Simulation summary

We ran HSEsol on alpha-calcium tetraborate and found that its volume is 10 A^3/atom. We ran SCAN on wurtzite AlN (P63mc) and found that its lattice parameter a is 3.101 Å and its lattice constant c is 4.968 Å. Measurements on it find a = 3.112, c = 4.981 Å (wurtzite).